Formula & Case & Theory & Remark & Result \\
\hline
the aqueous oxidation of the Si-Si bond of SiF3-Si(GeH3)3 (a cluster model of SiGe) by HO2⁻ & 3 further explicit waters, etchant at 1 mol/L, a second alternative to the lowest path found, multistep oxidation & LC-ωPBE-D3(BJ)/SMD//B3LYP-D4 & this method missed its lab check; rough, as a constrained structure stands in for a saddle & ΔG‡ at 25 °C (maximum rise in G from the reactants or any prior minimum) 106.8 kJ mol⁻¹ \\
cleavage of the Ge–Ge bond in Ge(GeH3)(OH)2-GeH3 (Ge cluster model) by F⁻ in aqueous solution & 2 added explicit waters, c(etchant) = 1 mol/L, along the associative path & PBE0-D3(BJ)/SMD//B3LYP-D4 & this method missed its lab check; ωB97M-V's barriers for Ge and SiGe are far above those from measured etch rates & ΔG‡ at 25 °C (maximum rise in G from the reactants or any prior minimum) 103.0 kJ mol⁻¹; log10 of the Eyring rate constant per bond (s⁻¹) at 25 °C and 1 M etchant -5.3 \\
the aqueous cleavage of the Si-O bond of Si(CH2Cl)(CH3)2-OSiH3 (a cluster model of a silylated oxide or low-k film) by F⁻ & 3 further explicit waters, etchant at 1 mol/L, associative path & PBE0-D3(BJ)/SMD//B3LYP-D4 & this method missed its lab check & ΔG‡ at 25 °C (maximum rise in G from the reactants or any prior minimum) 89.4 kJ mol⁻¹; log10 of the Eyring rate constant per bond (s⁻¹) at 25 °C and 1 M etchant -2.9 \\
Si(CH3)2(OH)–OSi(OH)3 + HF2⁻(aq) (Si–O cleavage, low-k SiCOH cluster model) & 3 additional explicit water molecules, 1 M etchant, direct pathway without an adduct, not the lowest path found & PBE0-D3(BJ)/SMD//B3LYP-D4 & this method missed its lab check & ΔG‡ at 25 °C (maximum rise in G from the reactants or any prior minimum) 88.4 kJ mol⁻¹ \\
aqueous cleavage of the Si-C bond of Si(OH)-CH2 at a corner of the cage Si4(CH2)6, whose other corners bear H (a cluster model of SiC) by water & alt. to lowest path found, associative mechanism, pure H₂O, 3 additional explicit H₂O & ωB97M-V/C-PCM//B3LYP-D4 & this method missed its lab check & ΔG‡ at 25 °C (maximum rise in G from the reactants or any prior minimum) 219.7 kJ mol⁻¹ \\
cleavage of the Ge–Ge bond in GeH2(GeH3)-GeH3 (Ge cluster model) by F⁻ in aqueous solution & 6 additional explicit water molecules, 1 M etchant, direct pathway without an adduct, not the lowest path found & LC-ωPBE-D3(BJ)/SMD//B3LYP-D4 & this method missed its lab check; rough, as a constrained structure stands in for a saddle; ωB97M-V's barriers for Ge and SiGe are far above those from measured etch rates & ΔG‡ at 25 °C (maximum rise in G from the reactants or any prior minimum) 160.6 kJ mol⁻¹ \\
Si-N cleavage reaction in silicon nitride wet etching by aqueous HF2⁻ (model cluster Si(NH2)3-NH2) & no extra explicit waters, [etchant] = 1 mol/L, by an associative mechanism & PBE0-D3(BJ)/SMD//B3LYP-D4 & this method missed its lab check; with so few waters the barrier may be far off; ωB97M-V's Si-N barriers are far below those from measured etch rates & ΔG‡ at 25 °C (maximum rise in G from the reactants or any prior minimum) 72.7 kJ mol⁻¹; log10 of the Eyring rate constant per bond (s⁻¹) at 25 °C and 1 M etchant 0.1 \\
the aqueous cleavage of the Si-O bond of Si(CH3)2(OH)-OSiH3 (a cluster model of a low-k organosilicate) by H2PO4⁻ & 3 further explicit waters, etchant at 1 mol/L, an alternative to the lowest path found, direct path with no adduct & LC-ωPBE-D3(BJ)/SMD//B3LYP-D4 & this method missed its lab check & ΔG‡ at 25 °C (maximum rise in G from the reactants or any prior minimum) 100.8 kJ mol⁻¹ \\
Hf-N cleavage by aqueous OH⁻ etchant on surface-oxidized Hf nitride (surface cluster model HfF3-NH2) & hydrolysis in 1 M etchant with 3 extra explicit solvent waters & LC-ωPBE-D3(BJ)/SMD//B3LYP-D4 & this method missed its lab check; the metal has fewer neighbors than in many solids, so may react far more easily than its film; the metal may hold too few waters; ωB97M-V's barriers on metals are below measured ones & ΔG‡ at 25 °C (maximum rise in G from the reactants or any prior minimum) 56.3 kJ mol⁻¹; log10 of the Eyring rate constant per bond (s⁻¹) at 25 °C and 1 M etchant 2.9 \\
H3PO4-facilitated water attack on cluster-modeled SiO2 (Si(OSiH3)(OH)2-OH) with Si-O bond rupture in an aqueous medium & 3 added explicit waters, c(etchant) = 1 mol/L, along the associative path & ωB97M-V/SMD//B3LYP-D4 & this method missed its lab check & ΔG‡ at 25 °C (maximum rise in G from the reactants or any prior minimum) 80.1 kJ mol⁻¹; log10 of the Eyring rate constant per bond (s⁻¹) at 25 °C and 1 M etchant -1.2; log_10 of the per-bond second-order Eyring rate constant (M⁻¹ s⁻¹) at 25 °C in the dilute limit -1.2 \\
hydrolytic cleavage of the tin–oxygen bond of the SnO model compound Sn(OH)-OSnOH by H3O⁺ in aqueous acid & hydrolysis in 1 M etchant with 3 extra explicit solvent waters & LC-ωPBE-D3(BJ)/SMD//B3LYP-D4 & this method missed its lab check; rough, as its top isn't a saddle; the metal has fewer neighbors than in many solids, so may react far more easily than its film; the metal may hold too few waters; ωB97M-V's barriers on metals are below measured ones; forms with a further bridge, which can be much lower, were left out & ΔG‡ at 25 °C (maximum rise in G from the reactants or any prior minimum) 36.9 kJ mol⁻¹; log10 of the Eyring rate constant per bond (s⁻¹) at 25 °C and 1 M etchant 6.3 \\
the aqueous cleavage of the Ge-O bond of GeF3-OSi(OH)3 (a cluster model of a silicate of Ge) by HF2⁻ & 3 further explicit waters, etchant at 1 mol/L, associative path & ωB97M-V/SMD//B3LYP-D4 & this method missed its lab check & ΔG‡ at 25 °C (maximum rise in G from the reactants or any prior minimum) 36.9 kJ mol⁻¹; log10 of the Eyring rate constant per bond (s⁻¹) at 25 °C and 1 M etchant 6.3 \\